DFT results

## Li$_2$MnNbO$_4$ [Imma, #74], +1.5% (010) biaxial strain, out-of-plane dimension fixed
PBE results
calculated energy band gap: 0.00 eV

## AuMnV$_2$O$_7$ [C2, #5]
PBE results
density: 5.264 g cm⁻³
average nearest-neighbor distance: 1.781 angstrom
lattice parameter a: 7.519 angstrom
lattice constant b: 8.086 angstrom
unit cell dimension c: 5.123 angstrom
conventional-cell β: 109.3 °